According to PBE+U, SrMnSi2O6 (C2/c) has a volume of 12.5 Å3/atom.

According to rigid-ion Morse (force field), MgZn5O6 (R3) (+2% biaxial strain in the (0001) plane) has a volume of 11.8 Å3/atom.

At the PBEsol level, a two-dimensional structure of MoVS4 shows a length of lattice vector a of 3.136 angstrom, a unit cell dimension b of 5.446 angstrom, a mean NN distance of 2.344 angstrom and a geometric thickness (center to center of the outermost atoms) of 3.054 angstrom.

At the PBEsol level, Cu3Ni5 (I4/mmm) shows a total magnetic moment per atom of 0.23 μB per atom.